At the rev-vdW-DF2 level, W2Ti2SeTe7 in #156 shows an average DOS within approximately ±0.4 eV of the Fermi level of 0.461 states/eV per atom.
According to r²SCAN, Hf3Ta3BC5 in #8 (ε_biax = -1.6% in the (001) plane) has an average DOS within approximately ±0.4 eV of the Fermi level of 0.244 states/eV per atom.
According to GGA-PBE, TiTaW2Co12 in Amm2 (+1.5% biaxial strain in the (001) plane) has an average DOS within approximately ±0.4 eV of the Fermi level of 0.963 states/eV per atom.
According to PW91, niobium zirconium oxide (Nb3ZrO8) in #65 (remark: doubtful) has an average DOS within approximately ±0.4 eV of the Fermi level of 0.831 states/eV per atom.
According to GGA-PBE, NbWCN in #156 (ε_biax = +2.4% in the (0001) plane) has an average DOS within approximately ±0.4 eV of the Fermi level of 0.419 states/eV per atom and an average in-plane normal stress (+ tensile, − compressive) of 14.88 GPa.
According to GGA-PBE, lanthanum titanium aluminum oxide (La3Ti2AlO9) in #164 has an average DOS within approximately ±0.4 eV of the Fermi level of 0.389 states/eV per atom, a degree of spin polarisation around EF of 12.59 % and a maximum local spin moment of 0.327 Bohr magnetons.
According to PBE+D3(BJ), tungsten vanadium sulfide (W3VS8) in #25 (+1.2% shear, axes [001] and [100]) has an average DOS within approximately ±0.4 eV of the Fermi level of 0.235 states/eV per atom, a strain energy of 0.712 meV per atom and a shear stress component of 1.114 GPa.
According to SCAN, W2TiVO8 in Pmmm (+3% biaxial strain in the (001) plane, other dimensions held) (remark: doubtful) has an average DOS within approximately ±0.4 eV of the Fermi level of 0.661 states/eV per atom.